| formula | space group | case | theory | result |
|---|---|---|---|---|
| MoPb2 | P6422 | -2.25% uniaxial strain along [1-100] | PBE | energy relative to the unstrained cell 3.536 meV/atom; uniaxial stress, positive in tension -2.370 GPa |
| HAsO3 | R-3 | - | PBE+D3(BJ) | density 4.532 g/cm³; mean distance to the nearest neighbour 1.612 Å; lattice constant a 4.643 Å; lattice constant c 14.59 Å; mean distance from the O site to its first shell of neighbours 1.549 Å |
| TaWSe4 | P-6m2 | - | LDA+SOC | density of states within about 0.2 eV of the Fermi level 0.413 states/eV per atom |
| indium(II) telluride | - | atomically thin sheet | PBEsol | electron affinity 3.9 eV |
| Mg4Ga2O7 | P63/mmc | at 4 GPa | PBE0@PBE | calculated band gap 5.0 eV |
| Y2GaAl2N5 | R3m | - | LDA | hole mass (harmonic mean over directions) 1.851 m_e |
| ZrSi3C2Ge2 | P3m1 | - | LDA | density of states within about 0.2 eV of the Fermi level 0.379 states/eV per atom |
| MgCd2O3 | P-3m1 | -1% biaxial strain in the (0001) plane | PBE | lattice constant a 3.210 Å; lattice constant c 8.174 Å; density 6.764 g/cm³; mean distance to the nearest neighbour 2.265 Å; shortest distance from Cd to its first shell of neighbours 2.354 Å; longest distance from Cd to its first shell of neighbours 2.380 Å |